Simulation summary

Calculations on BiLaNa$_{2}$Se$_{4}$ in P2/m with PBEsol yield a theoretical direct band gap of 1.778 eV.
With PBEsol, we obtain for AsGaTe$_{2}$ in R$\bar{3}$m a bulk modulus of 49 GPa.
Calculations on C$_{2}$N$_{4}$Nb$_{3}$V$_{3}$ in P3m1 with N12 yield an electronic DOS in a window of about ±0.4 eV centered on the Fermi energy of 0.592 states/eV per atom.
With PBEsol, we obtain for AsB$_{3}$PSb in P3m1 a bulk modulus of 132 GPa.
With PBEsol+D3, we obtain for ZnCd4In2S8 in I-4m2 an electron effective mass of 0.15 mₑ.
Calculations on AgCu$_{2}$Ir in P4/mmm (under 2.5 GPa pressure) with HISS yield a frequency of the lowest Γ-point optical mode (negative values denote imaginary frequencies) of 85.94 cm^-1.
Calculations on Pb2MgSnTe4 in P4mm with r2SCAN yield a direction-averaged hole mass m$_{h}$ (harmonic mean) of 0.074 mₑ.
Calculations on OTa$_{6}$ in C2/m (biaxially strained by +2.4% in the (001) plane) with HSE12s+SOC yield a mean atomic volume of 16.6 Å3/atom.
Calculations on LaHfAs2 in R-3m with PBEsol yield a ρ$_{0λ}$ averaged over transport directions of 16.83 10⁻¹⁶ Ω m², a ρ$_{0λ}$ within the basal plane of 16.25 10⁻¹⁶ Ω m², a product of resistivity and electron mean free path along the c direction of 18.14 10⁻¹⁶ Ω m², a ν$_{H}$ of 0.264, a polycrystalline longitudinal elastic wave velocity v$_{l}$ of 4.566 km s⁻¹ and a transverse sound velocity v$_{t}$ of the polycrystalline aggregate of 2.586 km s⁻¹.
With r2SCAN, we obtain for Be3ZnSe4 in P-43m a length of lattice vector a of 5.296 Å, a ρ of 4.564 g cm⁻³, an average nearest-neighbor distance of 2.277 Å, a minimum first-shell coordination distance d$_{min}$ of Be of 2.259 Å and a longest Be bond length in the first coordination shell of 2.259 Å.
With PET-OMAD-S (machine-learned potential), we obtain for ordered CdS$_{0.25}$Se$_{0.25}$Te$_{0.5}$ in P$\bar{4}$2m a formation enthalpy of -0.46 eV per atom.
With HSE06, we obtain for ordered Cd$_{0.75}$Zn$_{0.25}$S$_{0.75}$Te$_{0.25}$ in Pm (biaxially strained by +0.5% in the (010) plane) a theoretical bandgap of 1.63 eV.
With TASK, we obtain for Li2TiN2 in P-3m1 a theoretical bandgap of 1.47 eV.
With LDA (VWN), we obtain for AgCaInZn in F$\bar{4}$3m (lattice parameters set to CaAuAgIn values) an electronic DOS in a window of about ±0.2 eV centered on the Fermi energy of 0.351 states/eV per atom and an average band velocity magnitude at E$_{F}$ of 8.718 10⁵ m/s.
With SevenNet-0 (machine-learned potential), we obtain for Ga$_{2}$NP in R3m (biaxially strained by -3% in the (0001) plane) a mean atomic volume of 15.8 Å3/atom.
Calculations on MgCu2SnTe4 in I-42m with r2SCAN yield a formation enthalpy of -0.38 eV per atom.